| Crystal | Space group | Case | Theory | E_form [eV per atom] |
|---|---|---|---|---|
| LiPdH3 (lithium palladium hydride) | Pm-3m, cubic | - | GGA-PBE | -0.28 |
| HgIBr | I212121, orthorhombic | - | r²SCAN+rVV10 | -0.41 |
| Ca2CoRhH6 | Fm-3m | - | GGA-PBEsol | -0.57 |
| SrCaTi2O6 (strontium calcium titanium oxide) | R3, rhombohedral | no spin | r²SCAN+rVV10 | -3.50 |
| VH2BO5 | P-1, triclinic | - | r2SCAN meta-GGA | -2.01 |
| CsLiWO4 (cesium lithium tungsten oxide) | P63, hexagonal | - | HSE06 hybrid DFT | -2.27 |
| InGeSe | R-3m, rhombohedral | - | r²SCAN+rVV10 | -0.43 |
| MgGa2SiN4 | I-42m, tetragonal | - | HSE06 hybrid DFT | -0.88 |